the reactant complex of the gas-phase ligand exchange TaH3Br2 + AlH3 → TaH4Br + AlH2Br, singlet by PW6B95-D3(BJ)//ωB97X-D3(BJ) (remark: not checked against measurements) → enthalpy at 298 K relative to the separated reactants -166.0 kJ/mol
ZrO₂:Lu (Pca2₁, 6.25% cation-site substitution, 1.56% of O sites vacant for charge balance), +2% biaxially strained (111) film, disorder represented by a single Zr₃₀Lu₂O₆₃ SQS, concerted polarization flip, polar and spacer layers exchanging roles by r²SCAN (remark: the same calculation in r2SCAN+rVV10 missed its lab check; real films switch at far lower fields) → intrinsic coercive field from the path's steepest slope (forward) 4.5 MV/cm, intrinsic coercive field from the path's steepest slope (backward) 3.8 MV/cm
tantalum carbide (Fm3̄m), Rh replacing Ta (RhTa), chemical potentials bounded by the elemental phases or spontaneous vacancy formation, competing compounds not considered by PBEsol on r2SCAN geometries (remark: not checked against measurements) → solution energy (Ta-rich, Rh from bulk Rh) 2.91 eV, solution energy (C-rich, Rh from bulk Rh) 2.48 eV
reaction Si₃H₈* + Cl* → SiH₃SiH₂SiH₂* + HCl* on Si-terminated NbSi₂(101̄2) precovered with 9.1 Cl per nm², cell cross-section 1.53 nm^2 by rev-vdW-DF2 (remark: this method missed its lab check on clean surfaces' barriers; the surface itself rearranges; the layer rearranges into a lower form than its reference; the layer rearranges into a higher form than its reference, and a lower one may exist; the layer has a lower arrangement that the search missed; the barrier may be too high, as the path starts above the reactants' lowest state; the search may have missed a lower arrangement of the layer; may include a further rebuilding of the surface) → reverse activation barrier from the separately adsorbed products 1.96 eV
bare bixbyite Y2O3(111), recoil ejection of O from the surface, kick along the outward normal to the O atom, which has 4 O-Y bonds to the surface and lies 1.36 Å below the highest atom, 1.94 nm² cell at 0 K, one trajectory after a recoil of 11.09 eV by r2SCAN molecular dynamics → magnetic moment within the O's atomic spheres (at 4.7 fs) 0.00 μB, magnetic moment within the O's atomic spheres (at 9.56 fs) 0.00 μB, magnetic moment within the O's atomic spheres (at 13.92 fs) 0.00 μB, magnetic moment within the O's atomic spheres (at 19.81 fs) 0.38 μB, magnetic moment within the O's atomic spheres (at 26.75 fs) 0.67 μB, magnetic moment within the O's atomic spheres (at 33.46 fs) 0.75 μB
Mn replacing Si at the coincidence interface between tetragonal MoSi₂ (110) and β-phase Si₃N₄ (0001), substitutional on Si (1.0 Å from the interface plane, one solute per 0.53 nm²), 3:1 commensurate cells, misorientation 29.9°, Si₃N₄ strains 3.1% and 2.8% by r²SCAN (remark: not checked against measurements; an idealized interface, with no sites tried inside the Si3N4) → segregation energy from a substitutional site in bulk MoSi2 (negative if bound) -1.03 eV
polar o-phase (Pca21) Hf₀.₅Zr₀.₅O₂ (111) layer between two grounded Rh (111) contacts, 6 cation planes thick, ordered alloy, fcc Rh strained to fit the film, abrupt single-domain model, polarization counted from cubic fluorite, with 1/2 O added and 1/2 H added for each outermost cation at its top interface, at the top electrode by PBEsol on r2SCAN+rVV10 geometries (remark: the same calculation in r2SCAN+rVV10 missed its lab check; includes any change in the interface's bonding) → change in the electron barrier on polarization switching (pointing away from the electrode minus toward it) -0.23 eV
the reaction Ni(CH2CHCH2)2(g) + 7 H2(g) → Ni(s) + 6 CH4(g) by ωB97M-V with measured sublimation enthalpies (remark: this method missed its lab check) → reaction enthalpy at 298 K -7.55 eV
O vacancy near the interface of orthorhombic HfO₂(100) on amorphous SiO₂, 0.3 Å into the orthorhombic HfO2 from interface 1, total charge 0, reaction: the O vacancy + H2 → 2 H on its cations by HSE06 + transition-state theory with a kT/h prefactor (remark: one path at one site in one model; the bonds that change differ from those named; not checked against measurements) → log10 of the zero-point-corrected forward rate per second (at 125 °C) -5.3, log10 of the zero-point-corrected forward rate per second (at 400 °C) 2.3, log10 of the zero-point-corrected reverse rate per second (at 125 °C) -9.8, log10 of the zero-point-corrected reverse rate per second (at 400 °C) -0.3
NH₂NH adsorbed on a (211) iridium surface already carrying 1.6 ethylcyclopentadienyl ligands per square nanometer, cell cross-section 1.82 nm^2 by rev-vdW-DF2 (remark: this method missed its lab check on clean surfaces; the clean surface's cell may differ in width) → change in adsorption energy from the clean surface (positive if weaker) 0.26 eV
gaseous c-C5F10, name: decafluorocyclopentane by binary-encounter-Bethe (BEB) theory on G0W0 levels//ωB97X-D3(BJ) (remark: not checked against measurements) → electron energy at the peak of the ionization cross section 118 eV
4H-silicon carbide (P6₃mc), Mg-O pair (Mg_Si–Oᵢ), 4H polytype, charge +1, spin 1/2, on the quasi-cubic site of Si, about C1 symmetry, nucleus: Mg with 1 O at 1.99 Å and 4 C at 2.02 to 2.46 Å, part of the defect, 2.1 Å from the atom with the most spin by DD-PBE0 on HSE06 geometries → quadrupole coupling eQVzz/h of ²⁵Mg -17.9 MHz, net spin on the atom (in its Voronoi cell) 0.055 electrons
loss of one N(CH₃)₂ ligand from Al(N(CH₃)₂)3Cl* to form Al(N(CH₃)₂)2Cl* + N(CH₃)₂* on the Al-terminated NiAl(100) facet by harmonic transition-state theory on optB88-vdW//rev-vdW-DF2 (remark: the same calculation in rev-vdW-DF2 missed its lab check on barriers) → log10 of the forward rate constant in s⁻¹ (200 °C) 5.8, log10 of the forward rate constant in s⁻¹ (300 °C) 7.1, log10 of the forward rate constant in s⁻¹ (400 °C) 8.0, log10 of the backward rate constant in s⁻¹ (300 °C, per site at unit coverages) -0.5
amorphous Ga2O3, O atom (bonded to 3 Ga; 3.76 Å from the defect) (the lower in coupling of 2 such) at interstitial H (charge +1; as a hydroxyl; nearest metals Ga at 2.4 Å, Ga at 2.4 Å, Ga at 2.6 Å, Ga at 2.7 Å and Ga at 3.4 Å) by HSE06 on r2SCAN geometries (remark: such values missed their lab check; a learned potential made the glass) → quadrupole coupling C_Q of ¹⁷O 4.89 MHz
SiH₂I₂* → SiHI₂* + H* over Si-terminated TaSi₂(101̄2) in the presence of 7.9 CH₃O per nm², cell cross-section 1.53 nm^2 by harmonic transition-state theory on optB88-vdW//rev-vdW-DF2 (remark: the same calculation in rev-vdW-DF2 missed its lab check on clean surfaces' barriers; the layer has a lower arrangement that the search missed; the surface itself rearranges; counts from the reactant's rearranged layer; the top may be too high, as its layer is in a higher form than the reactant's; the search may have missed a lower arrangement of the layer; may include a further rebuilding of the surface) → log10 of the reaction probability per collision from the gas (300 °C, if the layer doesn't block it) -12.3
amorphous Ga-Zn oxide (Ga:Zn = 1:2), Zn atom (bonded to 4 O; to 5 O without the defect; 3.64 Å from the defect) at interstitial H (charge +1; as a hydroxyl; nearest metals Zn at 2.2 Å, Ga at 2.5 Å, Zn at 2.5 Å, Zn at 2.9 Å and Ga at 3.0 Å) by HSE06 on r2SCAN geometries (remark: such values missed their lab check; a learned potential made the glass) → quadrupole coupling C_Q of ⁶⁷Zn -21.9 MHz
amorphous mixed oxide of indium, gallium and zinc in the atomic proportions 1:4:1, O atom (neighbours Ga at 1.86 Å (which has 5 O), Ga at 1.86 Å (3 O); 3.15 Å from the defect) at an O vacancy (charge 0; the missing O was bonded to 3 Ga; nearest metals Ga at 1.5 Å, Ga at 1.7 Å, Ga at 2.5 Å, Ga at 3.3 Å and Ga at 3.5 Å) by LAK on r2SCAN geometries (remark: such values missed their lab check; a learned potential made the glass) → quadrupole coupling C_Q of ¹⁷O 6.25 MHz, field-gradient asymmetry η 0.41
bare cubic TaN(100), distorted, surface Ta atom (bonded to 5 N, and to 2 C of the adsorbate; 0.6 Å below the adsorbate-free surface's top heavy atom) beside intact adsorbed MgCp2, coverage 0.65 per nm² by r2SCAN on r2SCAN+rVV10 geometries (remark: the thin slab distorts; the surface is metastable, as it has a lower form; partly dissociated, with a bond stretched by over 18%) → Bader charge of Ta (ground state) 1.84 e, Bader charge of Ta (with the core hole, counting its charge) 1.33 e
the reaction CH2C(O)CHC(O)O* + O* → CHC(O)CHC(O)O* + OH* on Rh(100) by harmonic transition-state theory on optB88-vdW//rev-vdW-DF2 (remark: the same calculation in rev-vdW-DF2 missed its lab check on barriers) → log10 of the forward rate constant in s⁻¹ (200 °C, per site at unit coverages) -0.7, log10 of the forward rate constant in s⁻¹ (300 °C, per site at unit coverages) 1.6, log10 of the forward rate constant in s⁻¹ (400 °C, per site at unit coverages) 3.2, log10 of the backward rate constant in s⁻¹ (300 °C, per site at unit coverages) 4.0
amorphous mixed oxide of indium, gallium and zinc in the atomic proportions 1:2:1, Ga atom (bonded to 4 O; 3.34 Å from the defect) at interstitial H (charge -1; as H on metal; nearest metals Ga at 1.6 Å, Zn at 2.1 Å, In at 2.8 Å, Zn at 3.0 Å and Zn at 3.2 Å) by r²SCAN (remark: not checked against measurements; a learned potential made the glass; usually not the lowest form at this charge; without the cell's charged background, about 0.2 eV higher per unit of positive charge; with the core hole its sign may differ) → initial-state Ga 1s binding-energy shift (relative to its element's mean in the defect-free film) -0.37 eV, initial-state Ga 1s binding-energy shift (relative to the same atom without the defect) -0.05 eV
Sn at the Σ3 (112) coherent twin (symmetric tilt about [11̄0]) in bcc W, on W sites, solute coverage 2.71 atoms/nm² by LAK + Landauer transport (remark: the same calculation in r2SCAN missed its lab check on pure metals' clean boundaries; may not be converged) → specific resistance added to the clean boundary's 0.76 fΩ m², specific resistance 1.86 fΩ m², mean electron reflection probability 57.7 %, Landauer conductance per area 0.3096 ×10¹⁵ S/m²
the gas-phase protolysis GeH3OCH3 + CH3OH → GeH2(OCH3)2 + H2 by transition-state theory with Eckart tunneling on CCSD(T)//ωB97X-D3(BJ) (remark: the same calculation in ωB97M-V missed its lab check on rates; its basis overbinds saddles with such heavy atoms, so the barrier is probably too low) → log10 of the rate constant in cm³ molecule⁻¹ s⁻¹ (100 °C, high-pressure limit) -34.7, log10 of the rate constant in cm³ molecule⁻¹ s⁻¹ (200 °C, high-pressure limit) -30.5, log10 of the rate constant in cm³ molecule⁻¹ s⁻¹ (300 °C, high-pressure limit) -27.7, log10 of the rate constant in cm³ molecule⁻¹ s⁻¹ (400 °C, high-pressure limit) -25.7
amorphous In-Ga oxide (In:Ga = 1:5), O atom (bonded to 2 Ga at 1.79 to 1.82 Å), defect-free, quenched sample 5 by r2SCAN with semicore states (remark: such values missed their lab check; a learned potential made the glass; the sign means little, as η is near 1) → quadrupole coupling C_Q of ¹⁷O 4.79 MHz
O vacancy near the interface of orthorhombic Hf₀.₅Zr₀.₅O₂(100) on amorphous Al₂O₃, interface 2, depth 0.1 Å into a-Al₂O₃, CN(Al) = 2, CN(Hf) = 1, CN(Zr) = 1 by TASK (remark: one site in one model; the same calculation in HSE06 missed its lab check) → effective correlation energy U (charge 0) 0.79 eV